Calculated properties

Crystal & Space group & System & Method & Remark & Result \\
\hline
CoNiTi2O6 & R3 & - & r2SCAN & not the ground state; doubtful & hole effective mass m$_h$* harmonically averaged over directions 6.748 m0 \\
orthorhombic IrTiO$_4$(010) & Cmmm, #65 & 6.4 Å film & r2SCAN & - & work function 6.17 eV \\
orthorhombic AlGaNAs & Pmm2, #25 & - & PBE & - & average DOS within approximately ±0.4 eV of the Fermi level 0.146 states/eV per atom \\
monoclinic yttrium oxide & C2/m, #12 & neutral Y-site vacancy (VY) (site 2 of 3), 30-atom cell & PBE & - & total spin magnetic moment of the cell 3 μB; largest atomic spin magnetic moment 0.615 μB \\
Si2GeSn & R3m & Sb substituting for Ge, under -2.4% of biaxial strain in the (0001) plane, 25% Sb & PBE & - & average DOS within approximately ±0.4 eV of the Fermi level 0.214 states/eV per atom \\
ordered SnS$_{0.5}$Se$_{0.5}$ & - & two-dimensional crystal & LDA & doubtful & ionization potential (IP) 4.71 eV \\
rhombohedral AlBN$_2$ & R3m, #160 & neutral N-site vacancy (VN) (next to 1 B), 28-atom cell, from the pure elements & MACE-MPA-0 (machine-learned potential) & - & defect formation enthalpy ΔH$_f$ 4.34 eV \\
trigonal Hf$_2$CN & P$\bar{3}$m1, #164 & - & r2SCAN+SOC & - & average DOS within approximately ±0.2 eV of the Fermi level 0.265 states/eV per atom; mean magnitude of the group velocity on the Fermi surface 5.941 10⁵ m/s \\